Calculations on KYAg10 (space group P6/mmm) (-1.6% uniaxial strain along [1-100]) with PET-OMAD-S (machine-learned potential) yield an E(ε) − E(0) of 1.347 meV per atom and a uniaxial stress (tension positive) of -1.363 GPa.
Calculations on a two-dimensional (2D) nanosheet of tungsten disulfide (uniaxial strain εyy = +1.6%, y in-plane and ⊥ shortest lattice vector) with PBE yield an E(ε) − E(0) of 3.041 meV per atom and a uniaxial stress (tension positive) of 2.116 N/m.
Calculations on LuGaO3 (space group P63/mmc) (+0.5% biaxial strain in the (0001) plane) with PBE yield an E(ε) − E(0) of 0.377 meV per atom and an average in-plane stress (σxx + σyy)/2 (tensile > 0) of 1.136 GPa.
With MACE-MPA-0+D3(BJ) (machine-learned potential), we obtain for Mg7SiN6 (space group Ibam) ((001) in-plane biaxial strain of +1.6%) an E(ε) − E(0) of 4.167 meV per atom and an average in-plane stress (σxx + σyy)/2 (tensile > 0) of 3.710 GPa.
With PET-MAD-S 1.6 (machine-learned potential), we obtain for KLaNb2O6 (space group P4/mmm) (applied [001]–[100] shear of +5.4%) an E(ε) − E(0) of 8.080 meV per atom and a shear stress τ of 3.607 GPa.
With MACE-MPA-0 (machine-learned potential), we obtain for Co2GeSi (space group P21) (applied [010]–[100] shear of +1.8%) an E(ε) − E(0) of 1.327 meV per atom and a shear stress τ of 2.048 GPa.
Calculations on hafnium oxide (space group P42/nmc) ((001) in-plane biaxial strain of -1%) with PBEsol yield an E(ε) − E(0) of 4.508 meV per atom and an average in-plane stress (σxx + σyy)/2 (tensile > 0) of -6.379 GPa.
With WC, we obtain for hcp copper (space group P63/mmc) ((11-20) in-plane biaxial strain of -2.4%) (remark: doubtful) an E(ε) − E(0) of 10.46 meV per atom.
Calculations on anti-La2O3-type Mg3Sb2 ((0001) biaxial strain, ε∥ = -2.25%, ε⊥ = 0) with PBEsol yield an E(ε) − E(0) of 9.955 meV per atom and an average in-plane stress (σxx + σyy)/2 (tensile > 0) of -2.895 GPa.
With PBEsol, we obtain for Tl3SbS3 (space group R3m) (under uniaxial strain of +2.25% in the [11-20] direction, other dimensions fixed) an E(ε) − E(0) of 1.513 meV per atom and a uniaxial stress (tension positive) of 0.759 GPa.
Calculations on WTiO4 (space group Cmmm) ((001) in-plane biaxial strain of +1.5%) with PET-OMAD-S (machine-learned potential) yield an E(ε) − E(0) of 5.917 meV per atom and an average in-plane stress (σxx + σyy)/2 (tensile > 0) of 5.942 GPa.
With PBEsol, we obtain for TaP (space group I41md) (+1.12% shear strain between [100] and [001]) an E(ε) − E(0) of 0.690 meV per atom and a shear stress τ of 1.265 GPa.
With PET-OMat-S (machine-learned potential), we obtain for hcp lanthanum (space group P63/mmc) ((0001) biaxial strain, ε∥ = +3%, ε⊥ = 0) an E(ε) − E(0) of 9.424 meV per atom and an average in-plane stress (σxx + σyy)/2 (tensile > 0) of 1.292 GPa.
With PBEsol, we obtain for SnGe7Si4 (space group P3m1) ((0001) in-plane biaxial strain of +3%) an E(ε) − E(0) of 19.91 meV per atom and an average in-plane stress (σxx + σyy)/2 (tensile > 0) of 4.558 GPa.
With PBEsol, we obtain for Hf2ZrTaO8 (space group Amm2) (under uniaxial strain of -4.5% in the [010] direction, other dimensions fixed) (remark: doubtful) an E(ε) − E(0) of 26.92 meV per atom.
With PET-MAD-S 1.6 (machine-learned potential), we obtain for NbNi9Al2 (space group P4/mmm) (-0.75% uniaxial strain parallel to [100]) an E(ε) − E(0) of 0.354 meV per atom and a uniaxial stress (tension positive) of -1.357 GPa.
With PET-MAD-S 1.6 (machine-learned potential), we obtain for ZrTi3Si4 (space group Pm) ((100) biaxial strain, ε∥ = +2.4%, ε⊥ = 0) an E(ε) − E(0) of 17.72 meV per atom and an average in-plane stress (σxx + σyy)/2 (tensile > 0) of 7.205 GPa.
With PET-OMat-S (machine-learned potential), we obtain for MgCd3Cu2O6 (space group P3m1) ((0001) in-plane biaxial strain of +1.6%) an E(ε) − E(0) of 2.549 meV per atom and an average in-plane stress (σxx + σyy)/2 (tensile > 0) of 1.818 GPa.
Calculations on HfMoN2 (space group P-6m2) (-2% biaxial strain in the (0001) plane) with PET-MAD-S 1.6 (machine-learned potential) yield an E(ε) − E(0) of 16.78 meV per atom and an average in-plane stress (σxx + σyy)/2 (tensile > 0) of -12.94 GPa.
With PET-OMat-S (machine-learned potential), we obtain for PtMn (space group P4/mmm) (+2% uniaxial strain parallel to [001]) (remark: doubtful: it relaxed to a cell whose proportions differ from the given one's by over 8%) an E(ε) − E(0) of 2.153 meV per atom and a uniaxial stress (tension positive) of 2.340 GPa.
Calculations on Cd3SSeTe (space group P3m1) (-3% biaxial strain in the (11-20) plane, other dimensions held) with PBEsol (remark: doubtful) yield an E(ε) − E(0) of 20.67 meV per atom.
Calculations on a sheet of WMoO6 (+3% biaxial strain in its plane) with PET-OMat-S (machine-learned potential) yield an E(ε) − E(0) of 21.91 meV per atom and a mean in-plane 2D stress (positive = tensile) of 5.718 N/m.
With SevenNet-l3i5 (machine-learned potential), we obtain for ditantalum nitride (space group P-3m1) (under uniaxial strain of -3.6% in the [0001] direction, other dimensions fixed) an E(ε) − E(0) of 22.78 meV per atom and a uniaxial stress (tension positive) of -15.48 GPa.
Calculations on Ti10CuSn6 (space group P-31m) (+1.5% shear strain between [1-100] and [11-20]) with PET-OMAD-S (machine-learned potential) yield an E(ε) − E(0) of 0.708 meV per atom and a shear stress τ of 0.839 GPa.
Calculations on Nb2WVO8 (space group Cmm2) ((001) biaxial strain, ε∥ = -4.5%, ε⊥ = 0) with SevenNet-l3i5 (machine-learned potential) yield an E(ε) − E(0) of 61.40 meV per atom and an average in-plane stress (σxx + σyy)/2 (tensile > 0) of -19.77 GPa.
Calculations on InBi3Te3 (space group R3m) ((0001) in-plane biaxial strain of +3%) with GFN1-xTB (tight binding) yield an E(ε) − E(0) of 7.229 meV per atom and an average in-plane stress (σxx + σyy)/2 (tensile > 0) of 1.403 GPa.
Calculations on anatase-type zirconia ((001) in-plane biaxial strain of +1.5%) with PET-OMat-S (machine-learned potential) yield an E(ε) − E(0) of 5.274 meV per atom and an average in-plane stress (σxx + σyy)/2 (tensile > 0) of 3.833 GPa.
Calculations on γ-titanium monohydride (space group P42/mmc) ((001) in-plane biaxial strain of +2.4%) with MACE-MPA-0 (machine-learned potential) yield an E(ε) − E(0) of 3.192 meV per atom and an average in-plane stress (σxx + σyy)/2 (tensile > 0) of 2.062 GPa.
Calculations on Zn3PbSn2P6 (space group P-4m2) (-3.6% biaxial strain in the (100) plane) with SevenNet-l3i5 (machine-learned potential) yield an E(ε) − E(0) of 21.93 meV per atom and an average in-plane stress (σxx + σyy)/2 (tensile > 0) of -4.098 GPa.
With PBE, we obtain for Sr5Si3 (space group I4/mcm) ((001) in-plane biaxial strain of +0.5%) an E(ε) − E(0) of 0.431 meV per atom and an average in-plane stress (σxx + σyy)/2 (tensile > 0) of 0.312 GPa.
Calculations on hexagonal-diamond germanium (space group P63/mmc) (applied [1-100]–[0001] shear of +3%) with PBE yield an E(ε) − E(0) of 2.367 meV per atom and a shear stress τ of 1.070 GPa.
With PET-MAD-S 1.6 (machine-learned potential), we obtain for BaAg2TiSe4 (space group I222) ((010) biaxial strain, ε∥ = -3%, ε⊥ = 0) an E(ε) − E(0) of 14.05 meV per atom and an average in-plane stress (σxx + σyy)/2 (tensile > 0) of -2.949 GPa.